Calculated properties

| crystal | space group | functional | remark | result |
|---|---|---|---|---|
| orthorhombic LaMnRuSi2 | F222 | DFT-HSE06 | doubtful: it includes the strain energy of another functional's geometry | energy per atom referenced to the I-4m2 atomic arrangement 15.50 meV/atom |
| rhombohedral As5In7Sb2 | R3m | DFT-HSE06 | - | calculated E_gap 0.00 eV |
| trigonal C2TaZr | P-3m1 | vdW-DF-cx | - | volume 11.9 Å³/atom |
| LiCu3 | Pm-3m | DFT-PBEsol | - | mean density of states in a window of roughly ±0.2 eV centred on EF 0.322 states/eV per atom; mean Fermi speed 7.654 10⁵ m/s; Hill-averaged shear modulus GH 42.09 GPa; Hill-averaged Young's modulus 111.8 GPa; C11 134.9 GPa; C12 94.73 GPa |